ZB gallium arsenide, W interstitial, charge +1, spin 1/2, about C3v symmetry, nucleus: W with 4 Ga at 2.57 to 2.74 Å and 6 As at 2.78 to 2.89 Å, part of the defect and with the most spin by HSE06 (remark: transition-metal guests' couplings missed their lab check; the orbital term is left out, and may be large; the isotropic part lacks core polarization; in a test radical the isotropic part was over 25% off the all-electron value) => anisotropic ¹⁸³W hyperfine coupling constant b (A∥ = a + 2b) 16.8 MHz